Computed values

MgZn₂O₃ in P6₃mc, hexagonal by r2SCAN meta-GGA -> density ρ 4.76 g/cc, energy relative to competing phases 36 meV atom⁻¹, cohesive energy of the solid 4.24 eV per atom
PaO(CO₃)(OH) in P2₁, monoclinic by r²SCAN+rVV10 -> density ρ 6.58 g/cc, energy relative to competing phases 87 meV atom⁻¹, cohesive energy of the solid 6.23 eV per atom
Ba₂CaO₂F₂ in I4/mmm, tetragonal by r2SCAN meta-GGA -> density ρ 4.80 g/cc, energy relative to competing phases 154 meV atom⁻¹, cohesive energy of the solid 5.29 eV per atom
Zr₁₅Ni₁₆Sn₁₄Sb₂ in Cm, monoclinic by r2SCAN meta-GGA -> density ρ 7.69 g/cc, energy relative to competing phases 40 meV atom⁻¹, cohesive energy of the solid 5.18 eV per atom, density of states at the Fermi level 0.26 per eV per atom
PbSm2ZrO7 in Imma by r2SCAN meta-GGA -> density ρ 7.67 g/cc, energy relative to competing phases 8 meV atom⁻¹
Cs₂CaH₄ in I4/mmm, tetragonal by r²SCAN+rVV10 -> density ρ 3.24 g/cc, energy relative to competing phases -3 meV atom⁻¹, cohesive energy of the solid 2.35 eV per atom
CaIr in Pm3̄m, cubic by r2SCAN meta-GGA -> density ρ 9.95 g/cc, energy relative to competing phases 387 meV atom⁻¹, cohesive energy of the solid 4.67 eV per atom, density of states at the Fermi level 0.47 per eV per atom
GaAlN₂ in Pna2₁, orthorhombic by r2SCAN meta-GGA -> density ρ 4.75 g/cc, energy relative to competing phases 2 meV atom⁻¹, cohesive energy of the solid 5.13 eV per atom
NiGa2 in Im-3m by r2SCAN meta-GGA -> density ρ 7.71 g/cc, energy relative to competing phases 111 meV atom⁻¹, cohesive energy of the solid 3.70 eV per atom, density of states at the Fermi level 0.31 per eV per atom
Sc₃V₁₁C₁₂ in R3̄, rhombohedral by r2SCAN meta-GGA -> density ρ 5.22 g/cc, energy relative to competing phases 45 meV atom⁻¹, cohesive energy of the solid 6.57 eV per atom, density of states at the Fermi level 0.36 per eV per atom
Cs₄VMo₃(SO₄)₈ in P3̄, trigonal by r²SCAN+U -> density ρ 3.59 g/cc, energy relative to competing phases 1 meV atom⁻¹
AgPb₂Nb₃O₁₀ in Imm2, orthorhombic by r2SCAN meta-GGA -> density ρ 7.11 g/cc, energy relative to competing phases 10 meV atom⁻¹, cohesive energy of the solid 5.81 eV per atom
IrPd₁₂Pt₃Sb₁₆ in P3̄m1, trigonal by r2SCAN meta-GGA -> density ρ 10.07 g/cc, energy relative to competing phases 51 meV atom⁻¹, cohesive energy of the solid 3.98 eV per atom, density of states at the Fermi level 0.53 per eV per atom
NaZr₈TaC₈Bi₂ in P3m1, trigonal by r2SCAN meta-GGA -> density ρ 7.87 g/cc, energy relative to competing phases 38 meV atom⁻¹, cohesive energy of the solid 6.86 eV per atom, density of states at the Fermi level 0.34 per eV per atom
RhIn2 in P4/mmm by r2SCAN meta-GGA -> density ρ 8.72 g/cc, energy relative to competing phases 17 meV atom⁻¹, cohesive energy of the solid 3.84 eV per atom, density of states at the Fermi level 0.46 per eV per atom
Y2O2(SO4) in C2/c by r²SCAN+rVV10 -> density ρ 4.85 g/cc, energy relative to competing phases -79 meV atom⁻¹, cohesive energy of the solid 6.23 eV per atom
Y₅GaSi₆O₂₁ in C2, monoclinic by PBE0 -> density ρ 4.12 g/cc, energy relative to competing phases 22 meV atom⁻¹
SnTaS₄ in P3m1, trigonal by r2SCAN meta-GGA -> density ρ 5.27 g/cc, energy relative to competing phases 64 meV atom⁻¹, cohesive energy of the solid 4.62 eV per atom
Cr23C6-type Co₂₃B₆ by r2SCAN meta-GGA -> density ρ 8.45 g/cc, energy relative to competing phases 34 meV atom⁻¹, cohesive energy of the solid 5.11 eV per atom, density of states at the Fermi level 0.78 per eV per atom
RuOsTe4 in P21212 by r²SCAN+rVV10 -> density ρ 9.68 g/cc, energy relative to competing phases 0 meV atom⁻¹, cohesive energy of the solid 4.50 eV per atom
BaAl₄O₇ in Pmn2₁, orthorhombic by r2SCAN meta-GGA -> density ρ 3.66 g/cc, energy relative to competing phases 38 meV atom⁻¹, cohesive energy of the solid 6.31 eV per atom
YTh₂CN₂ in P3̄m1, trigonal by r2SCAN meta-GGA -> density ρ 9.53 g/cc, energy relative to competing phases 43 meV atom⁻¹, cohesive energy of the solid 6.88 eV per atom, density of states at the Fermi level 0.24 per eV per atom
NaCuZnTe₂ in P3m1, trigonal by r2SCAN meta-GGA -> density ρ 5.26 g/cc, cohesive energy of the solid 2.75 eV per atom
low-temperature 4H-SrMnO₃ by r²SCAN+U -> density ρ 5.42 g/cc, energy relative to competing phases -31 meV atom⁻¹